## HfO2/In-terminated InAs(001), mean line of the regular Hf atoms inside the amorphous HfO2 in a stack
r2SCAN ΔSCF on HSE06 geometries results
remark: one small model of the interface
Hf 4f ΔBE, solid (vs. InAs VBM) minus HfF4 gas (vs. vacuum level): -9.11 eV

## monoclinic HfO2(010) between Pt(111) electrodes, Hf atom (bonded to 6 O at 2.00 to 2.23 Å; 3.0 Å into the monoclinic HfO2(010) from the electrode's outer plane) in a stack
LAK ΔSCF on r2SCAN geometries results
remark: atoms' shifts narrowly missed their lab check; one small model of the interface; the oxide's binding energies are probably too high
Hf 4f chemical shift with respect to HfF4 vapour (solid's binding energy from the Fermi level, vapour's from the vacuum level): -9.05 eV

## TiN(111)/orthorhombic Hf0.5Zr0.5O2/TiN(111) stack, Hf atom (bonded to 5 O at 2.01 to 2.22 Å and 1 Ti at 3.46 Å; 2.8 Å into the orthorhombic Hf0.5Zr0.5O2 from the electrode's outer plane that the polarization points away from) in a stack
PBEsol ΔSCF on r2SCAN geometries results
remark: atoms' shifts narrowly missed their lab check; one small model of the interface; the stack's own moments are left out; a final state screened by an electron from the metal, up to 1 eV under the poorly screened one; the oxide's binding energies are probably too high
Hf 4f chemical shift with respect to HfF4 vapour (solid's binding energy from the Fermi level, vapour's from the vacuum level): -8.90 eV

## HfO2/GaAs(110) stack, mean line of the regular Hf atoms inside the amorphous HfO2 in a stack
HSE06 ΔSCF results
remark: one small model of the interface
Hf 4f ΔBE, solid (vs. GaAs VBM) minus HfF4 gas (vs. vacuum level): -8.44 eV